DFT results

formula  symmetry  experiment  theory  spin magnetization [T]
K6EuBr8  Fm-3m  -  r²SCAN+SOC  0.15
Ni24Pt5  I-43m  -  r²SCAN+SOC  0.68
VOBr2  Immm  -  r²SCAN+SOC  0.14
VMn6Ge  P4/mmm  -  r²SCAN+SOC  0.41
VOs  Pm-3m  -  r²SCAN+SOC  0.31
Mn2Fe3Zn  P4/mmm  -  r²SCAN+SOC  0.41
LiGdCl4  I41/a  -  r²SCAN+SOC  0.59
YMoFe  R-3m  -  r²SCAN+SOC  0.25
VMn2Fe  F-43m  -  r²SCAN+SOC  1.54
Mn2NiSi  I-4m2  -  r²SCAN+SOC  0.08
tetragonal Mn2Sb  -  saturation magnetisation 0.29 T (293 K)  r²SCAN+SOC  0.18
NiCr2Te4  Fd-3m  -  r²SCAN+SOC  0.35
Mn2CrS6  C2/m  -  r²SCAN+SOC  0.57
ScCo2  Fd-3m  -  r²SCAN+SOC  0.62
Mn2PtZn  F-43m  -  r²SCAN+SOC  0.06
VCo  Pm-3m  -  r²SCAN+SOC  0.95
YSc2Fe  P4/mmm  -  r²SCAN+SOC  0.09
GdCl3  P63/m  saturation magnetisation 0.844 T (Y(OH)3 type)  r²SCAN+SOC  0.83
FePd2Zn  P4/mmm  -  r²SCAN+SOC  0.75
AlCr5S8  F-43m  -  r²SCAN+SOC  0.78
TiV2Mn3  P4/mmm  -  r²SCAN+SOC  0.18
Ti2MnGa  P4/mmm  -  r²SCAN+SOC  0.30
Ti4Fe2Ga5  P2/m  -  r²SCAN+SOC  0.07
Mn5Co3  Cmmm  -  r²SCAN+SOC  1.67